| Compound | Symmetry | Method | Result |
|---|---|---|---|
| AgCu3O4 | P4_2/m | r2SCAN+U | atomic volume 10.9 Å3/atom |
| B6HfMg2 | P6/mmm | r2SCAN with the coupling to phonons | linear specific heat coefficient at the r2SCAN level 5.48 mJ/(mol K²) |
| TlCuO | P21/c | Slack's formula on r2SCAN+U's elastic constants | Slack-model lattice thermal conductivity κ_L at 300 K 0.1 W m-1 K-1 |
| K3Sr2P | R-3m | DFT (r2SCAN) | atomic volume 57.0 Å3/atom |